According to HSE06, orthorhombic ZnCaSrTe₃ (Cmcm) has a formation energy of -1.4 eV per atom.

At the LDA level, rhombohedral Zn₃Cd₂S₃Te₂ (R3m) (remark: doubtful: it includes the strain energy of another functional's geometry) shows a formation energy of -0.5 eV per atom.

According to HSE06, rhombohedral AlCo₃Sc₂ (R3̄m) (remark: doubtful: it relaxed to a cell whose proportions differ from the given one's by over 8%) has a formation energy of -0.1 eV per atom.

At the LDA level, tetragonal GaCd₂AgTe₄ (I4̄2m) (remark: doubtful: it includes the strain energy of another functional's geometry) shows a formation energy of -0.3 eV per atom.

According to r2SCAN, orthorhombic Ga₃Pt₂PdZr₃Li₃ (Imm2) has a formation energy of -0.8 eV per atom.

At the r2SCAN level, Mo2SnPb3 (Fmm2) shows a formation energy of 0.3 eV per atom.

According to rVV10, tetragonal Be₄Se₃S (I4mm) has a formation energy of -0.7 eV per atom.

At the LDA level, trigonal Zr₂HfGeC₄ (P3m1) (remark: doubtful: it includes the strain energy of another functional's geometry) shows a formation energy of 0.0 eV per atom.

According to PBEsol, tetragonal Pd₂ZrSr (P4/mmm) has a formation energy of -0.6 eV per atom.

At the LDA level, monoclinic Al₂Cd₄PNO₄ (Cm) (remark: doubtful: it includes the strain energy of another functional's geometry) shows a formation energy of -1.3 eV per atom.

According to MS-B86bl, orthorhombic GaY₃Se₂ (Immm) (remark: doubtful: it includes the strain energy of another functional's geometry) has a formation energy of -1.5 eV per atom.

According to PBEsol+D3, Na2PbSnCl6 (R3) has a formation energy of -1.6 eV per atom.

At the PBEsol level, rhombohedral Pt₃Se₈ (R3̄) shows a formation energy of -0.2 eV per atom.

According to r2SCAN+SOC, trigonal Ti₂Hf₂CN₃ (P3m1) has a formation energy of -1.6 eV per atom.

At the PBEsol level, Ca4Au (Pm-3m) shows a formation energy of -0.3 eV per atom.

At the WC level, orthorhombic Ca₂PN₃ (Cmc2₁) (remark: doubtful: it includes the strain energy of another functional's geometry) shows a formation energy of -1.1 eV per atom.

At the MS0 level, monoclinic BiScAs₂Se₄Te₂ (Cm) (remark: doubtful: it includes the strain energy of another functional's geometry) shows a formation energy of -0.5 eV per atom.

According to BEEF-vdW, luzonite-type In3GaAs4 (P-43m) has a formation energy of -0.2 eV per atom.

According to r2SCAN, tetragonal GaTlF₄ (P4/mmm) has a formation energy of -2.6 eV per atom.

At the LDA level, monoclinic CaLi₂Br₄ (C2/m) (remark: doubtful: it includes the strain energy of another functional's geometry) shows a formation energy of -2.0 eV per atom.

At the LAK level, monoclinic Cd₃MgOTe₃ (Pm) (remark: doubtful: it includes the strain energy of another functional's geometry) shows a formation energy of -0.8 eV per atom.

At the PBEsol level, Ga3Bi3TeSe5 (Cm) shows a formation energy of -0.3 eV per atom.

At the optB86b-vdW level, YRuAl2 (Cmcm) (remark: doubtful: it includes the strain energy of another functional's geometry) shows a formation energy of -0.6 eV per atom.

According to rVV10, WTiS2Se2 (P3m1) has a formation energy of -0.9 eV per atom.